Computed values

Within LAK ΔSCF on r²SCAN geometries, a metal with a share of the trapped electrons at an O vacancy (charge 0) in low-density amorphous InGaZnO4 (5.53 g/cm³) (remark: not checked against measurements; a learned potential made the glass; some sites may ionize in a larger cell) is found to have a mean shift in Zn 2p core-electron binding energy (ΔCEBE) across 11 sites where the atom is zinc, measured from that element's average in the defect-free film of 0.10 eV, a lowest shift in Zn 2p core-electron binding energy (ΔCEBE) among 11 zinc sites, measured from the zinc mean in the defect-free film of -0.39 eV, a ΔBE(Zn 2p) relative to the Zn mean in the defect-free film (max of 11 Zn sites) of 0.53 eV, a dispersion (1 s.d.) of zinc 2p core-level shifts among the 11 such sites occupied by zinc of 0.29 eV, a Zn 2p BE shift vs. the defect-free film's Zn mean (average of the 5 sites with 2 O as bonded neighbors) of 0.33 eV and a Zn 2p BE shift vs. the defect-free film's Zn mean (average of the 6 sites with 3 O as bonded neighbors) of -0.10 eV.